First-principles data

According to DFT-LDA, Tl3TeCl (C2/m) has a calculated bandgap of 0.36 eV.

At the GW (G0W0@HSE06) level, NaMg4Sb3 (R-3m) shows a calculated bandgap of 1.40 eV.

At the HSE06 hybrid DFT level, Hf2TiMnAl3 (P6mm) (+2% uniaxial strain along [11-20]) (remark: doubtful) shows a calculated bandgap of 0.00 eV.

According to HSE06 hybrid DFT, LiGaS2 (P-4m2) has a calculated bandgap of 3.43 eV. Experiment gives LiGaS2 (Pna21) a band gap of 4.15 eV.

According to DFT (PBEsol), TiTaW6 (Amm2) has a calculated bandgap of 0.00 eV.

According to r2SCAN meta-GGA, CuAl5 (P-62m) has a calculated bandgap of 0.00 eV.

At the HSE06 hybrid DFT level, Ti2Ni (I4/mcm) shows a calculated bandgap of 0.00 eV.

At the HSE06 hybrid DFT level, Mo4ZnC2P (P-6m2) shows a calculated bandgap of 0.00 eV.

At the HSE06+D3(BJ) level, TiGeSn2S4Se4 (P1) shows a calculated bandgap of 0.91 eV.

According to HSE06+D3, ZrS2 (P63mc) (+3.6% uniaxial strain along [0001]) has a calculated bandgap of 1.97 eV. When unstrained ZrS2 (C6, P-3m1) is measured, the band gap is 1.68 eV (indirect).

At the HSE06 hybrid DFT level, Sr2Ni2Si5Ge (Amm2) (at 2 GPa) shows a calculated bandgap of 0.00 eV.

According to r2SCAN-L, Ti6IrBi (Pm-3) (+1% biaxial strain parallel to (001)) has a calculated bandgap of 0.00 eV.

At the mBEEF level, SrCrO4 (I41/amd) (lattice fixed to that of CaCrO4) shows a calculated bandgap of 2.59 eV. When unstrained SrCrO4 (P21/c) is measured, the band gap is 2.44 eV.

According to DFT (PBEsol), MgBe2As2 (P-3m1) has a calculated bandgap of 0.35 eV.

According to DFT (PBEsol), Sc6O (P-31m) (pressure: 1.5 GPa) has a calculated bandgap of 0.00 eV.

According to HSE06 hybrid DFT, PbZrO3 (P21/m) has a calculated bandgap of 3.87 eV.

According to HSE06+D3(BJ), InSnO3 (P-31m) has a calculated bandgap of 2.41 eV.

At the r2SCAN+D3(BJ) level, GeS2 (P42/nmc) (+2.4% shear, axes [100] and [001]) shows a calculated bandgap of 1.57 eV. When unstrained GeS2 (amorphous) is measured, the optical gap is 3.07 eV (298 K, Tauc gap).

At the HSE06 hybrid DFT level, La3SbBiAs (C2/c) (pressure: 1.5 GPa) shows a calculated bandgap of 0.00 eV.

At the HSEsol level, NbNiAl2 (Pmmn) (lattice fixed to that of NbNiCu2) shows a calculated bandgap of 0.00 eV.

According to M06-SX, Ga3PSb2 (I-4m2) (pressure: 1 GPa) has a calculated bandgap of 1.00 eV.

At the HISS level, Ta3Ge5As (C2) shows a calculated bandgap of 0.00 eV.

According to r2SCAN meta-GGA, CuScCl4 (I-4) (on the lattice of CuInCl4) has a calculated bandgap of 2.43 eV.

At the DSH level, InSbS3 (Pmn21) shows a calculated bandgap of 1.56 eV.

At the HSE06 hybrid DFT level, Au2In (I4/mcm) shows a calculated bandgap of 0.00 eV.

At the HSE06 hybrid DFT level, Cs3RbAu2P2 (Pm) (+1.5% biaxial strain parallel to (001)) shows a calculated bandgap of 1.41 eV.

According to HSE06 hybrid DFT, CdZnSnSe4 (I-4) (+1% biaxial strain in the (001) plane) has a calculated bandgap of 1.78 eV.

At the r2SCAN meta-GGA level, MgHgSn2As3P (P1) shows a calculated bandgap of 0.33 eV.

At the DFT (PBEsol) level, Al2BiSbO8 (Cmmm) (lattice fixed to that of Sc2BiSbO8) (remark: doubtful: two programs disagree under PBEsol) shows a calculated bandgap of 0.00 eV.

At the HSE06 hybrid DFT level, BaPbTe2 (R-3m) shows a calculated bandgap of 2.23 eV.

According to r2SCAN+D4+SOC, Ag5Cu (Pmmm) has a calculated bandgap of 0.00 eV.

According to HSE06 hybrid DFT, spinel Mg2GeO4 (-1% biaxial strain parallel to (001)) has a calculated bandgap of 5.33 eV. In experiments on Mg2GeO4 (spinel, Fd-3m), the optical gap is 5.1 eV (film, spectroscopic ellipsometry).